clean Si(001)-2×1, band of the symmetric Ge-H stretch of GeH3 bonded to Si (one mode per cell) at the reacting site after the step GeH4(g) → GeH3* + H* (at the two atoms of one dimer (bare Si and bare Si)), 2.4 nm² cell by DFT-PBEsol (remark: the product may have lower forms) -> vibrational frequency in the harmonic approximation 2063 cm^-1
tetragonal (P42/nmc) Hf0.5Zr0.5O2 with Sc on 6.25% of the cation sites and compensating vacancies on 1.56% of the O sites, clamped to the polar phase's (001) plane at -2% biaxial strain, in its own lowest orientation, one quasi-random Hf15Zr15Sc2O63 cell by r2SCAN+rVV10 (remark: not checked against measurements) -> average high-frequency dielectric constant ε_∞ 4.93
amorphous Si₃N₄ surface with 4.3 F atoms and 4.3 NH groups per nm², reaction MoCl5 → MoCl4* + Cl* (opening one of the surface's Si-N bonds), 1.16 nm² slab cell, gas phase at 10 Pa by transition-state theory on HSE06-D3(BJ)//r2SCAN+rVV10 (remark: r2SCAN+rVV10 missed its lab check on sticking probabilities; its edge-sharing tetrahedra may be unusually reactive; one patch of a glass that a learned potential made; the product can fall back, so it assumes a further step that takes 1 s; the slab has a lower form; with estimated vibrations) -> log₁₀ of the net reaction rate per surface site (s⁻¹) at 150 °C, side reactions ignored -0.6, log₁₀ of the net reaction rate per surface site (s⁻¹) at 250 °C, side reactions ignored -3.1, log₁₀ of the net reaction rate per surface site (s⁻¹) at 350 °C, side reactions ignored -4.8, log₁₀ of the net reaction rate per surface site (s⁻¹) at 450 °C, side reactions ignored -6.0
Pt ad-cluster of 2 atoms on Mo(110), adsorption only, no surface reaction by RPBE (remark: the same calculation in r2SCAN+rVV10 missed its lab check) -> energy of the heaped or upright form less the flat-lying form 3.08 eV
dissociative attachment process e + HSO₂ → O⁻ + S(O)H in the gas phase by ωB97M-V//ωB97X-D3(BJ) (remark: not checked against measurements) -> 0 K thermochemical limit for the reaction 2.26 eV
Ir adatom on Si-precovered Ir(111) (16.5 Si/nm²), simulation cell of 1.03 nm² in the surface plane by rev-vdW-DF2 (remark: the surface itself rearranges; the layer has a lower arrangement that the search missed; the layer is metastable) -> q_Bader(ads) -1.61 e, Δφ on adsorption 0.14 eV, highest-frequency harmonic mode of the adsorbate 144 cm^-1
interstitial H in a stack of amorphous SiO2 between TaN(001) electrodes with 4.0 more O per nm², 8.2 Å from the electrode's outer plane at interface 1, in the amorphous SiO2, 8.0×10¹³ per cm² by LAK (remark: one site in one model; includes a wider rearrangement of the stack; only one void was searched; not checked against measurements) -> formation energy at the metal gate Fermi level, chemical potential from H₂ molecules -2.37 eV
a 3-atom Pd cluster on bare TiN(100), unreacted with the surface by DFT-PBEsol (remark: the same calculation in r2SCAN+rVV10 missed its lab check) -> energy of the heaped or upright form less the flat-lying form 0.23 eV
otherwise H-passivated 4H-SiC(0001̄) surface with bilayer-high steps, reaction AlCl3(g) → AlCl2* + Cl* (dissociative adsorption; AlCl2 goes to the Si atom and Cl to the C atom) at an atom of a step's edge and a top atom bonded to it (bare Si and bare C), 2.62 nm² slab cell by transition-state theory on RPBE//r2SCAN+rVV10 (remark: r2SCAN+rVV10 missed its lab check on barriers) -> log10 of the rate in s⁻¹ per unoccupied site for gas-phase reactant at 1 Torr crossing the barrier at 1100 °C 0.0, log10 of the rate in s⁻¹ per unoccupied site for gas-phase reactant at 1 Torr crossing the barrier at 1350 °C 0.4, log10 of the rate in s⁻¹ per unoccupied site for gas-phase reactant at 1 Torr crossing the barrier at 1600 °C 0.8, log10 of the rate coefficient in s⁻¹ for crossing the barrier out of the adsorbed state at 1100 °C 4.2, log10 of the rate coefficient in s⁻¹ for crossing the barrier out of the adsorbed state at 1350 °C 5.7, log10 of the rate coefficient in s⁻¹ for crossing the barrier out of the adsorbed state at 1600 °C 6.8
C [Fd-3m], Cl on C's site, charge -1, 2 unpaired electrons by PBEsol (partly with r2SCAN force constants) + T-matrix (remark: not checked against measurements; leaves out scattering by the defect's spin or reorientation; from a small supercell, whose images affect the defect strongly; the force constants are rough) -> resonance frequency for phonon scattering 7.5 THz
monoclinic InGaZnO₄ [P2/m], Ag on the Ga site, Ga and Zn ordered in rows, charge -1, spin 1/2, about Cs symmetry, nucleus: Ga with 5 O at 1.90 to 1.97 Å, 3.08 Å from the atom with the most spin by DFT-HSE06 -> ⁶⁹Ga quadrupole coupling constant -10.8 MHz, asymmetry parameter η 0.68, local spin population from Voronoi analysis -0.002 electrons, N_s↑ − N_s↓ in the atom's PAW sphere -0.002 electrons, l = 1 component of the spin population in the atom's PAW sphere -0.001 electrons
gas-phase RuF₅ fragmenting into RuF₄ and atomic fluorine by PBE0-D3(BJ)//ωB97X-D3(BJ) (remark: not checked against measurements) -> bond cleavage energy at 0 K 2.55 eV